First-principles data

We ran HISS on a Cd dopant on a Zr site (CdZr) in monoclinic ZrO₂ (total magnetization (μB): 1 for q = -1, 0 for q = -2) (remark: one charge is never the lowest (negative U); the host also self-traps holes; such barriers missed their lab check, and real ones can be far lower) and found that its hole capture barrier from Marcus theory (initial charge state -2) is 0.01 eV.

When a S–H defect pair (S(O)–Hᵢ) in monoclinic HfO₂ in No. 14 (at the O site with 3 Hf neighbors (average distance 2.08 Å), spin moment 1 μB in the 0 charge state and 0 μB in the -1 charge state) is calculated with hybrid DFT (HSE06) (remark: one charge is never the lowest (negative U); the host also self-traps holes; such barriers missed their lab check, and real ones can be far lower), the hole capture barrier from Marcus theory (initial charge state -1) is 0.16 eV.

When an Au–Na defect pair (Au(Si)–Naᵢ) in Si-I (spin-polarized, total moment 0 μB at charge state 0 and 1 μB at charge state -1, not the lowest-energy structure but a metastable one at charge state 0) is calculated with DFT (r2SCAN) (remark: the spin is unsure; a lower electronic state was found; other motions may carry the capture; the carrier changes its orbital on the way; such barriers missed their lab check, and real ones can be far lower), the hole capture barrier from Marcus theory (initial charge state -1) is 0.56 eV.

When a F–F defect pair (F(C)–Fᵢ) in 4H-SiC (C_k site, net magnetic moment 0 μB when the charge is +2 and 1 μB when it is +1) is calculated with hybrid DFT (HSE06) (remark: such barriers missed their lab check, and real ones can be far lower), the Marcus activation energy for electron capture by the defect in charge state +2 is 0.70 eV.

We ran hybrid DFT (HSE06) on a Re dopant on a Zn site (ReZn) in wurtzite ZnO in No. 186 (total magnetization (μB): 1 for q = +4, 2 for q = +3) (remark: an unsure charge correction; the carrier changes its orbital on the way; such barriers missed their lab check, and real ones can be far lower) and found that its Marcus activation energy for electron capture by the defect in charge state +4 is 0.54 eV, its height of the crossing point above the initial-state minimum in the configuration coordinate diagram, hole capture at q = +3 is 0.21 eV and its hole capture barrier from Marcus theory (initial charge state +3) is 0.20 eV.

We ran DD-r2SCAN on C on Si's site next to F on O's site in α-quartz SiO2 in P3221 (net spin 0 μB at charge +1 and 1 μB at charge 0, in a metastable form at charge 0) (remark: other motions may carry the capture; such barriers missed their lab check, and real ones can be far lower) and found that its Marcus activation energy for electron capture by the defect in charge state +1 is 0.19 eV.

We ran DD-r2SCAN on a vanadium dopant on a B site in cubic BN (total magnetization (μB): 2 for q = 0, 3 for q = -1) (remark: such barriers missed their lab check, and real ones can be far lower) and found that its Marcus activation energy for electron capture by the defect in charge state 0 is 0.03 eV.